First-principles data

compound & space group & functional & formation energy [eV per atom] \\
\hline
Rh₂TaVO₈ (rhodium tantalum vanadium oxide) & Imm2 & r2SCAN+rVV10 & -2.0 \\
TiTa2C3 & P-3m1 & r2SCAN meta-GGA & -0.8 \\